{"compound": "ScHfRh2", "space_group": "Fm-3m", "method": "r²SCAN", "√⟨v_F²⟩ [10⁵ m/s]": 5.40, "plasma frequency for light polarized along a [eV]": 5.86, "plasma frequency ωp along b [eV]": 5.86, "ωp,c [eV]": 5.86}
{"compound": "MgNi5Be4", "space_group": "P4/mmm, #123", "method": "r²SCAN", "√⟨v_F²⟩ [10⁵ m/s]": 6.48, "plasma frequency for light polarized along a [eV]": 5.70, "plasma frequency ωp along b [eV]": 5.70, "ωp,c [eV]": 5.31}
{"compound": "CaIn5O8", "space_group": "R-3m", "method": "r²SCAN", "√⟨v_F²⟩ [10⁵ m/s]": 7.93, "plasma frequency for light polarized along a [eV]": 2.96, "plasma frequency ωp along b [eV]": 2.96, "ωp,c [eV]": 3.18}
{"compound": "FeB-type HfSi", "space_group": "Pnma, #62", "method": "r²SCAN", "√⟨v_F²⟩ [10⁵ m/s]": 5.49, "plasma frequency for light polarized along a [eV]": 2.91, "plasma frequency ωp along b [eV]": 3.06, "ωp,c [eV]": 2.85}
{"compound": "Sc2GeTe", "space_group": "R-3m", "method": "r²SCAN", "√⟨v_F²⟩ [10⁵ m/s]": 5.76, "plasma frequency for light polarized along a [eV]": 2.23, "plasma frequency ωp along b [eV]": 2.23, "ωp,c [eV]": 2.07}
{"compound": "Cr2B3", "space_group": "Cmcm, #63", "method": "r²SCAN", "√⟨v_F²⟩ [10⁵ m/s]": 1.92, "plasma frequency for light polarized along a [eV]": 2.91, "plasma frequency ωp along b [eV]": 1.87, "ωp,c [eV]": 2.01}
{"compound": "Mg3Ag6In", "space_group": "P21/m", "method": "r²SCAN", "√⟨v_F²⟩ [10⁵ m/s]": 11.26, "plasma frequency for light polarized along a [eV]": 6.45, "plasma frequency ωp along b [eV]": 7.35, "ωp,c [eV]": 6.28}
{"compound": "Mg2HfZr2", "space_group": "I4/mmm, #139", "method": "r²SCAN", "√⟨v_F²⟩ [10⁵ m/s]": 4.39, "plasma frequency for light polarized along a [eV]": 4.25, "plasma frequency ωp along b [eV]": 4.25, "ωp,c [eV]": 2.94}
{"compound": "Y4Ga3Ge", "space_group": "Pmm2, #25", "method": "r²SCAN", "√⟨v_F²⟩ [10⁵ m/s]": 3.78, "plasma frequency for light polarized along a [eV]": 3.78, "plasma frequency ωp along b [eV]": 2.53, "ωp,c [eV]": 1.84}
{"compound": "GaHf3N2", "space_group": "P63/mmc, #194", "method": "r²SCAN", "√⟨v_F²⟩ [10⁵ m/s]": 3.76, "plasma frequency for light polarized along a [eV]": 3.28, "plasma frequency ωp along b [eV]": 3.28, "ωp,c [eV]": 2.78}
{"compound": "D019 WIr3", "space_group": "P63/mmc, #194", "method": "r²SCAN", "√⟨v_F²⟩ [10⁵ m/s]": 5.10, "plasma frequency for light polarized along a [eV]": 4.84, "plasma frequency ωp along b [eV]": 4.84, "ωp,c [eV]": 5.26}
{"compound": "B2 TiNi", "space_group": "Pm-3m, #221", "method": "r²SCAN", "√⟨v_F²⟩ [10⁵ m/s]": 3.80, "plasma frequency for light polarized along a [eV]": 5.87, "plasma frequency ωp along b [eV]": 5.87, "ωp,c [eV]": 5.87}
{"compound": "CaAuP", "space_group": "P63/mmc, #194", "method": "r²SCAN", "√⟨v_F²⟩ [10⁵ m/s]": 5.10, "plasma frequency for light polarized along a [eV]": 1.47, "plasma frequency ωp along b [eV]": 1.47, "ωp,c [eV]": 0.49}
{"compound": "Nb4AlC3", "space_group": "P63/mmc", "method": "r²SCAN", "√⟨v_F²⟩ [10⁵ m/s]": 4.11, "plasma frequency for light polarized along a [eV]": 3.42, "plasma frequency ωp along b [eV]": 3.42, "ωp,c [eV]": 2.28}
{"compound": "ErWC2", "space_group": "Pnma, #62", "method": "r²SCAN", "√⟨v_F²⟩ [10⁵ m/s]": 4.48, "plasma frequency for light polarized along a [eV]": 2.59, "plasma frequency ωp along b [eV]": 3.84, "ωp,c [eV]": 3.42}
{"compound": "Mo2RuB2", "space_group": "Pnnm", "method": "r²SCAN", "√⟨v_F²⟩ [10⁵ m/s]": 2.83, "plasma frequency for light polarized along a [eV]": 2.86, "plasma frequency ωp along b [eV]": 3.61, "ωp,c [eV]": 4.08}
{"compound": "Cr3GaC2", "space_group": "P63/mmc, #194", "method": "r²SCAN", "√⟨v_F²⟩ [10⁵ m/s]": 2.95, "plasma frequency for light polarized along a [eV]": 3.66, "plasma frequency ωp along b [eV]": 3.66, "ωp,c [eV]": 2.42}
{"compound": "RuBe4", "space_group": "I4/m, #87", "method": "r²SCAN", "√⟨v_F²⟩ [10⁵ m/s]": 3.58, "plasma frequency for light polarized along a [eV]": 2.43, "plasma frequency ωp along b [eV]": 2.43, "ωp,c [eV]": 3.35}
{"compound": "Y2Si3", "space_group": "Imm2, #44", "method": "r²SCAN", "√⟨v_F²⟩ [10⁵ m/s]": 4.47, "plasma frequency for light polarized along a [eV]": 2.55, "plasma frequency ωp along b [eV]": 2.91, "ωp,c [eV]": 1.88}
{"compound": "Ca4Zn2N", "space_group": "I41/amd", "method": "r²SCAN", "√⟨v_F²⟩ [10⁵ m/s]": 3.69, "plasma frequency for light polarized along a [eV]": 3.09, "plasma frequency ωp along b [eV]": 3.09, "ωp,c [eV]": 1.04}
{"compound": "HfTaC2", "space_group": "R-3m", "method": "r²SCAN", "√⟨v_F²⟩ [10⁵ m/s]": 8.30, "plasma frequency for light polarized along a [eV]": 6.30, "plasma frequency ωp along b [eV]": 6.30, "ωp,c [eV]": 6.67}
{"compound": "ZrRhGe", "space_group": "Pnma, #62", "method": "r²SCAN", "√⟨v_F²⟩ [10⁵ m/s]": 3.03, "plasma frequency for light polarized along a [eV]": 2.54, "plasma frequency ωp along b [eV]": 2.95, "ωp,c [eV]": 3.29}
{"compound": "Ta2Al4C5", "space_group": "R-3m, #166", "method": "r²SCAN", "√⟨v_F²⟩ [10⁵ m/s]": 5.38, "plasma frequency for light polarized along a [eV]": 3.52, "plasma frequency ωp along b [eV]": 3.52, "ωp,c [eV]": 0.99}
{"compound": "MnFeAs", "space_group": "P-62m, #189", "method": "r²SCAN", "√⟨v_F²⟩ [10⁵ m/s]": 2.58, "plasma frequency for light polarized along a [eV]": 1.82, "plasma frequency ωp along b [eV]": 1.82, "ωp,c [eV]": 2.68}
{"compound": "Sc5Ru", "space_group": "Cmmm, #65", "method": "r²SCAN", "√⟨v_F²⟩ [10⁵ m/s]": 2.10, "plasma frequency for light polarized along a [eV]": 2.07, "plasma frequency ωp along b [eV]": 1.58, "ωp,c [eV]": 2.26}
{"compound": "TiTaSi", "space_group": "Fddd", "method": "r²SCAN", "√⟨v_F²⟩ [10⁵ m/s]": 3.03, "plasma frequency for light polarized along a [eV]": 3.31, "plasma frequency ωp along b [eV]": 3.95, "ωp,c [eV]": 2.05}
{"compound": "Pd2AgAu", "space_group": "R3m, #160", "method": "r²SCAN", "√⟨v_F²⟩ [10⁵ m/s]": 5.26, "plasma frequency for light polarized along a [eV]": 5.85, "plasma frequency ωp along b [eV]": 5.85, "ωp,c [eV]": 4.62}
{"compound": "Co5Ga", "space_group": "P-62m", "method": "r²SCAN", "√⟨v_F²⟩ [10⁵ m/s]": 5.34, "plasma frequency for light polarized along a [eV]": 5.45, "plasma frequency ωp along b [eV]": 5.45, "ωp,c [eV]": 5.76}
{"compound": "Sr2AuN", "space_group": "Cmcm, #63", "method": "r²SCAN", "√⟨v_F²⟩ [10⁵ m/s]": 3.05, "plasma frequency for light polarized along a [eV]": 1.07, "plasma frequency ωp along b [eV]": 0.40, "ωp,c [eV]": 0.87}
{"compound": "Hf3GeC2", "space_group": "P63/mmc, #194", "method": "r²SCAN", "√⟨v_F²⟩ [10⁵ m/s]": 7.49, "plasma frequency for light polarized along a [eV]": 5.15, "plasma frequency ωp along b [eV]": 5.15, "ωp,c [eV]": 4.45}
{"compound": "B2 ScRu", "space_group": "Pm-3m", "method": "r²SCAN", "√⟨v_F²⟩ [10⁵ m/s]": 7.01, "plasma frequency for light polarized along a [eV]": 7.64, "plasma frequency ωp along b [eV]": 7.64, "ωp,c [eV]": 7.64}
{"compound": "Hf4TiN4", "space_group": "I4/m, #87", "method": "r²SCAN", "√⟨v_F²⟩ [10⁵ m/s]": 3.93, "plasma frequency for light polarized along a [eV]": 3.97, "plasma frequency ωp along b [eV]": 3.97, "ωp,c [eV]": 2.80}